Simulation summary

## TcMnP2 (Pmn21)
r2SCAN results
calculated band gap: 0.00 eV

## K2AgVSe4 (Fddd)
HSE06 results
calculated band gap: 1.45 eV

## MnNi4In (P4/mmm)
r2SCAN results
calculated band gap: 0.00 eV

## Mg2ZnP2 (P3m1)
HSEsol results
calculated band gap: 1.58 eV

## SrCdMn2O6 (Pmn2_1)
r2SCAN+U results
calculated band gap: 1.13 eV

## Sr4FeO5 (Pmmm)
r2SCAN+U results
calculated band gap: 1.21 eV

## Na3OI (P63/mmc)
HSE06 results
calculated band gap: 1.59 eV

## AgSi2P3 (Cc)
r2SCAN results
calculated band gap: 0.45 eV

## BaBiF6 (P1)
GW (G₀W₀@HSE06) results
calculated band gap: 4.82 eV

## IrOF (Pmn2_1)
DD-r2SCANH with spin-orbit coupling results
calculated band gap: 1.71 eV

## K2AgAuBr6 (P21/c)
HSE06 results
calculated band gap: 0.86 eV

## MgBeSiC2 (P2/m)
HSEsol results
calculated band gap: 2.42 eV

## Rb2AuSn (I-42m)
HSE06 results
calculated band gap: 0.92 eV

## Bi2Sn5I10 (P-3m1)
HSE06 results
calculated band gap: 0.81 eV

## CdInAlTe4 (I-4)
HSE06 results
calculated band gap: 2.18 eV

## Cs2NaLaP2 (P21/m)
r2SCAN results
calculated band gap: 1.57 eV